An O atom (bonded to 2 Si at 1.62 Å with an angle of 132°; 3.2 Å from the defect's centre; 3.0 Å into the amorphous SiO2 from the interface) at a Si dangling bond (backed by three Si, a model of the Pb1 centre) with added CH3 (charge 0; 0.5 Å into the amorphous SiO2 from the interface) in a stack of SiO2 on Si(001) was studied in HSE (remark: one small model of the interface), where its intrinsic-atomic-orbital (IAO) charge of O (ground state) equals -0.93 e.
An O atom (bonded to 1 P at 1.65 Å and 1 Si at 1.67 Å with an angle of 158°; bonded to the added P; 0.1 Å into the Si from the interface) at a Si dangling bond (backed by two Si and one O) with P in place of the Si (charge 0; 0.5 Å into the Si from the interface) in a stack of Al2O3 film on the Si(001) substrate was studied in HSE (remark: one small model of the interface), where its intrinsic-atomic-orbital (IAO) charge of O (ground state) equals -0.85 e.
An O atom (bonded to 1 H at 1.03 Å and 2 Si at 1.72 to 1.74 Å; bonded to the added H; 3.4 Å into the amorphous SiO2 from the interface) at interstitial H (charge +1; 4.1 Å into the amorphous SiO2 from the interface) in a stack of a-SiO2/a-InGaZnO4 stack was studied in HSE (remark: one small model of the interface), where its intrinsic-atomic-orbital (IAO) charge of O (ground state) equals -0.77 e.
An O atom (bonded to 1 Ga at 1.88 Å, 2 Zn at 1.97 to 2.02 Å and 1 Hf at 2.30 Å; 2.6 Å from the defect's centre; 0.8 Å into the amorphous InGaZn4O7 from the interface) at an O vacancy with added F (charge +1; 1.8 Å into the amorphous HfO2 from the interface) in a stack of a-HfO2/a-InGaZn4O7 stack was studied in HSE (remark: one small model of the interface), where its intrinsic-atomic-orbital (IAO) charge of O (ground state) equals -1.07 e.
An O atom (bonded to 3 Al at 1.71 to 1.87 Å; 1.8 Å from the defect's centre; 1.5 Å into the amorphous Al2O3 from the interface) at an O vacancy with added 2 H (charge 0; 2.2 Å into the amorphous Al2O3 from the interface) in a stack of a-Al2O3/a-SiO2 stack was studied in HSE (remark: one small model of the interface), where its intrinsic-atomic-orbital (IAO) charge of O (ground state) equals -0.92 e.
An added O atom (bonded to 1 Si at 1.62 Å and 1 Hf at 1.97 Å with an angle of 149°; 0.7 Å into the amorphous SiO2 from the interface) at interstitial O (charge 0; 0.7 Å into the amorphous SiO2 from the interface) in a stack of a-HfO2/a-SiO2 stack was studied in HSE (remark: one small model of the interface; includes a wider rearrangement of the stack; atoms move off their sites), where its intrinsic-atomic-orbital (IAO) charge of O (ground state) equals -0.82 e.
An O atom (bonded to 1 Si at 1.63 Å and 1 Hf at 1.91 Å with an angle of 163°; 5.1 Å from the defect's centre; at the SiO2/HfO2 interface nearest the channel's lower face) at interstitial H (charge -1; 0.6 Å into the amorphous SiO2 from the SiO2/HfO2 interface nearest the channel's lower face) in a stack of HfO2/SiO2 on Si(110) was studied in HSE (remark: one small model of the interface), where its intrinsic-atomic-orbital (IAO) charge of O (ground state) equals -0.80 e.
Within HSE, an O atom (bonded to 2 Zn at 1.97 to 2.04 Å, 1 Hf at 2.09 Å and 1 In at 2.17 Å; 2.1 Å from the defect's centre; 1.2 Å into the amorphous In3GaZn2O8 from the interface) at an O vacancy with added NH (charge +6; 0.7 Å into the amorphous In3GaZn2O8 from the interface) in a stack of a-HfO2/a-In3GaZn2O8 stack (remark: one small model of the interface; includes a wider rearrangement of the stack; atoms move off their sites; the passivant doesn't stay bonded at the defect; a lower structure may be missing) is found to have an intrinsic-atomic-orbital (IAO) charge of O (ground state) of -1.07 e.